Computed values

HSE06 on r2SCAN+rVV10 geometries run on unsupported 8-cation-layer (011) slab cleaved from ferroelectric o-Hf0.5Zr0.5O2 (Pca21), polar axis c, Hf and Zr in alternate planes, at -3% biaxial strain, bare, faces named by its polarization as cut (remark: not checked against measurements; the film left that phase as it relaxed, and what it became depends on the search; the k-mesh can miss a band edge) finished: ionization potential (IP) on the positive-polarization side = 6.64 eV, IP on the negative side of the polarization = 6.64 eV, electron affinity of the positive polar surface = 1.64 eV, electron affinity E_vac − E_C on the side with negative bound polarization charge = 1.63 eV, calculated bandgap energy (counting any surface states) = 5.0 eV
r2SCAN+rVV10 run on a free-standing (011) film of 4 cation layers cut from polar orthorhombic (Pca21) HfO2, polar axis c, with 3 H2O taken up on each face and 1 × (H⁺ taken off on the positive face and H⁺ added on the negative face) per 37 Å² cell (remark: not checked against measurements; some molecules are loosely bound and turn easily; sensitive to the arrangement of H; the k-mesh can miss a band edge) finished: ionization potential (IP) on the positive-polarization side = 6.54 eV, IP on the negative side of the polarization = 6.68 eV, electron affinity of the positive polar surface = 1.54 eV, electron affinity E_vac − E_C on the side with negative bound polarization charge = 1.68 eV, calculated bandgap energy (counting any surface states) = 5.0 eV
r2SCAN+rVV10 run on a free-standing (010) film of 6 cation layers cut from polar orthorhombic (Pca21) ZrO2, polar axis c, with 2 HCl taken up on each face per 27 Å² cell (remark: the same calculation in HSE06 missed its lab check; sensitive to the arrangement of H; the k-mesh can miss a band edge) finished: ionisation energy from the bulk band edge (mean of both faces) = 8.73 eV